Calculated properties

Calculations on RuCu₂Al₆ (space group I4/mmm) (under 4.5 GPa) with MACE-MPA-0 (machine-learned potential) yield an atomic volume of 15.8 Å³ per atom.
With DFT (PBEsol), we obtain for Co₂NiAgAl₄ (space group Pmmm) an atomic volume of 12.5 Å³ per atom.
Calculations on HfMoN₂ (space group P6̄m2) with DFT (PBE) yield an atomic volume of 11.0 Å³ per atom.
Calculations on SrMg₂Bi₂ (space group P3̄m1) with PET-OMAD-S+D3(BJ) (machine-learned potential) yield an atomic volume of 29.7 Å³ per atom.